amorphous SiBCN with 8 at.% H (Si28B24N54C8H10 model), reaction B-C + H2 → B-H + H-C of one molecule with one B-C bond, for cleavage of one typical 1.61 Å bond between the attacked B center with 2 N and 1 C ligands and a leaving C shared by 1 B and 3 Si at 102, 110 and 132 degrees to that bond / r²SCAN+rVV10 (remark: the glass is a bond-switching model; this glass's gap and easiest reactions may be those of defects) / ZPE correction to the energy of the reactant complex (relative to the isolated molecule and pristine glass) 0.04 eV / ZPE-corrected minus uncorrected reaction energy (both measured from the free gas and the empty glass) 0.28 eV